DFT results

r²SCAN+rVV10 gives rhombohedral Zr5P2Te4 (R-3m, rhombohedral) (remark: metallic, and in good metals electrons carry most of the heat) a bulk over shear modulus of 1.69, a longitudinal sound speed of 4.09 km/s, a transverse sound speed of 2.36 km/s, a mean sound speed of 2.62 km/s, a Debye temperature of 272 K and a minimum lattice thermal conductivity of 0.60 W/(m K).

DFT-r2SCAN predicts that tetragonal GaIn2Nb5 (I4/mcm, tetragonal) (remark: metallic, and in good metals electrons carry most of the heat) has a bulk over shear modulus of 1.99, a longitudinal sound speed of 5.52 km/s, a transverse sound speed of 3.03 km/s, a mean sound speed of 3.38 km/s, a Debye temperature of 381 K and a minimum lattice thermal conductivity of 0.92 W/(m K).

DFT-r2SCAN predicts that elpasolite-type N2H8NaAlF6 has a bulk over shear modulus of 2.50, a longitudinal sound speed of 5.57 km/s, a transverse sound speed of 2.85 km/s, a mean sound speed of 3.19 km/s, a Debye temperature of 472 K and a minimum lattice thermal conductivity of 1.6 W/(m K).

r²SCAN+rVV10 gives monoclinic CaOHI (C2/m, monoclinic) a bulk over shear modulus of 2.53, a longitudinal sound speed of 3.59 km/s, a transverse sound speed of 1.83 km/s, a mean sound speed of 2.05 km/s, a Debye temperature of 222 K and a minimum lattice thermal conductivity of 0.54 W/(m K).